DFT results

Within N12, Cs2Mg2AsSb in No. 99 (remark: doubtful) is found to have a static relative permittivity of 13.0.